| Compound | Symmetry | Theory | Remark | Enthalpy of formation [eV per atom] |
|---|---|---|---|---|
| rhombohedral Sn3CdS4 | R-3m | DFT-PBEsol | - | -0.5 |
| orthorhombic NiPdCo2Fe4 | Amm2 | DFT-PBEsol | - | 0.1 |
| rhombohedral PbLa2MgO6 | R-3 | DFT-HSE06 | - | -2.6 |
| Sc2AsSb | Imma | DFT-HSE06 | doubtful: it includes the strain energy of another functional's geometry | -1.3 |